According to rev-vdW-DF2, gaseous Ru(C3H9O3P)4H2 (C3H9O3P has SMILES COP(OC)OC) (from the crystal with space group P-1, 6 formula units per primitive cell) has a molecular dipole moment of 1.16 D and a mean distance between bonded ruthenium and phosphorus atoms of 2.277 Å. At the ωB97X-D3(BJ) level, gaseous BF(CH3)2 shows a molecular dipole moment of 1.46 D. At the ωB97X-D3(BJ) level, gaseous Ga(CH3S)F2 shows a molecular dipole moment of 3.05 D. According to ωB97M-V without VV10//ωB97X-D3(BJ), gaseous MnCp(CO)(SMe2) (name: carbonyl(cyclopentadienyl)(dimethyl sulfide)manganese) has a molecular dipole moment of 4.58 D. According to ωB97X-D3(BJ), gaseous Ir(SiH2Cl)(EtCp)Cl(CO) has a molecular dipole moment of 5.74 D. At the ωB97X-D3(BJ) level, gaseous W(OH)(SH)F4 shows a molecular dipole moment of 3.34 D. At the rev-vdW-DF2 level, gaseous Pb(C4H10NS)2 (C4H10NS has SMILES CN(C)CC[S-]) (from the P212121 crystal, 4 f.u. per primitive cell) shows a molecular dipole moment of 2.36 D, a lowest harmonic wavenumber of 40 cm^-1, a mean distance between bonded lead and sulfur atoms of 2.642 Å and a mean distance between bonded lead and nitrogen atoms of 2.722 Å. At the ωB97X-D3(BJ) level, gaseous Ir((CH3)3CNH)(CO)2 shows a molecular dipole moment of 2.92 D. At the ωB97X-D3(BJ) level, gaseous SiH2IOC(CH3)(O) shows a molecular dipole moment of 2.47 D. According to rev-vdW-DF2, gaseous V(C16H22Si2) (C16H22Si2 has SMILES C[Si](C)(c1ccccc1)[Si](C)(C)c1ccccc1) (from the crystal with space group Pnma, 4 formula units per primitive cell) has a molecular dipole moment of 0.02 D and a mean distance between bonded vanadium and carbon atoms of 2.191 Å. According to rev-vdW-DF2, gaseous Fe(C9H10BN6)2 (C9H10BN6 has SMILES c1cnn([BH-](n2cccn2)n2cccn2)c1) (from the P42/ncm structure with 4 formula units per primitive unit cell) has a molecular dipole moment of 0.00 D, a lowest harmonic wavenumber of 51 cm^-1 and a mean distance between bonded iron and nitrogen atoms of 1.938 Å. According to ωB97X-D3(BJ), gaseous Hf(OSi(OH)(OSiH3)2)(MeCp)2(CH3) has a molecular dipole moment of 1.60 D. At the ωB97X-D3(BJ) level, gaseous MoH(OC6H5)(MeCp)(CO)(NO) shows a molecular dipole moment of 4.55 D. At the ωB97M-V without VV10//ωB97X-D3(BJ) level, gaseous PtMe3(NH2) (name: amidotrimethylplatinum) shows a molecular dipole moment of 0.08 D. At the rev-vdW-DF2 level, gaseous Ti(C15H27N2)(C7H7) (C15H27N2 has SMILES CC(C)(C)c1nc(C(C)(C)C)c(C(C)(C)C)[n-]1, C7H7 has SMILES C1=CC=C[CH-]C=C1) (from the crystal with space group P21/c, 4 formula units per primitive cell, hypothetical packing copied from the Zr analogue) shows a molecular dipole moment of 1.89 D, a mean distance between bonded titanium and nitrogen atoms of 2.280 Å and a mean distance between bonded titanium and carbon atoms of 2.250 Å. At the ωB97X-D3(BJ) level, gaseous MoO2(CH3O)(acac) (acac: acetylacetonate) shows a molecular dipole moment of 6.78 D. At the rev-vdW-DF2 level, gaseous Cr(C10H10)(CO)3 (C10H10 has SMILES CC1=Cc2ccccc2C1) (from the crystal with space group P212121, 4 formula units per primitive cell) shows a molecular dipole moment of 6.64 D, a lowest harmonic wavenumber of 24 cm^-1 and a mean distance between bonded chromium and carbon atoms of 2.090 Å. According to ωB97X-D3(BJ), gaseous HfH4 has a molecular dipole moment of 0.01 D. According to ωB97X-D3(BJ), gaseous Pt(SiCl3)(CH3)(cod) (cod: 1,5-cyclooctadiene) has a molecular dipole moment of 7.97 D. According to ωB97M-V without VV10//ωB97X-D3(BJ), gaseous Se(NH2)(OtBu) (name: amido(tert-butoxo)selenium) has a molecular dipole moment of 1.89 D. According to ωB97X-D3(BJ), gaseous Ge(CH2CH3)4 has a molecular dipole moment of 0.00 D. At the ωB97X-D3(BJ) level, gaseous Rh(CH3)2F4 shows a molecular dipole moment of 1.29 D. According to ωB97X-D3(BJ), gaseous TaH2(CH3)Cl2 has a molecular dipole moment of 1.86 D. At the rev-vdW-DF2 level, gaseous Cr(C10H14O)(CO)3 (C10H14O has SMILES CCOCCc1ccccc1) (from the P21/c structure with 4 formula units per primitive unit cell) shows a molecular dipole moment of 5.17 D, a lowest harmonic wavenumber of 26 cm^-1 and a mean distance between bonded chromium and carbon atoms of 2.085 Å.